Calculated properties

1. non-crystalline HfO2 on top of a single WSe2 monolayer, W atom (bonded to 5 Se at 2.49 to 2.53 Å and 2 W at 3.09 to 3.11 Å; 2.5 Å from the defect's centre; 3.1 Å into the monolayer WSe2 from the other interface) at a Se vacancy (charge 0; 1.6 Å into the monolayer WSe2 from the interface) in a stack: HSE06 ΔSCF on HSE06+D3(BJ) geometries (remark: atoms' shifts narrowly missed their lab check; one small model of the interface) W 4f binding energy shift with respect to the same atom without the defect 0.01 eV
2. 2H-molybdenum(IV) sulfide, O(S)-W(Mo) pair, 2H polytype, at the measured lattice, charge 0, atom: W with 1 O at 2.05 Å and 5 S at 2.39 to 2.41 Å, part of the defect: PBEsol ΔSCF on r2SCAN geometries (remark: such values missed their lab check, which had only other elements) W 4f binding energy minus that of tungsten substituting for molybdenum in charge state 0 0.24 eV
3. orthorhombic Hf0.5Zr0.5O2 between W(001) electrodes, W atom (bonded to 8 W at 2.51 to 3.32 Å and 2 Hf at 3.04 to 3.53 Å; 2.0 Å from the defect's centre; in the electrode's outer plane that the polarization points towards) at an O vacancy (2.0 Å into the orthorhombic Hf0.5Zr0.5O2 from the electrode's outer plane that the polarization points towards) in a stack: LAK ΔSCF on r2SCAN geometries (remark: atoms' shifts narrowly missed their lab check; one small model of the interface) W 4f binding energy shift with respect to the same atom without the defect -0.26 eV
4. amorphous HfO2 between W(110) electrodes with 6.2 more O per nm², W atom (bonded to 3 O at 2.07 to 2.29 Å and 6 W at 2.71 to 3.31 Å; bonded to the added O; in the electrode's outer plane) at interstitial O (1.3 Å outside the electrode's outer plane) in a stack: LAK ΔSCF on r2SCAN geometries (remark: atoms' shifts narrowly missed their lab check; one small model of the interface; the stack has a lower, rebuilt form; includes a wider rearrangement of the stack) W 4f binding energy shift with respect to the same atom without the defect 0.50 eV